Simulation summary

Task: estimate the r2SCAN+D3(BJ) result for the (11-20) surface of Zn2SeTe in P3m1 (8.4 Å film).
Answer: theoretical bandgap energy 2.41 eV
In experiments on bulk ZnSe0.5Te0.5 (alloy, F-43m), the band gap is 2.3 eV.

Q: What does WC give for zincblende GaP(1 1 0) in F-43m (t<sub>film</sub> = 21.1 Å)?
A: The theoretical bandgap energy is 1.01 eV.
When GaP (F-43m) is measured, the band gap is 2.3 eV (p-type).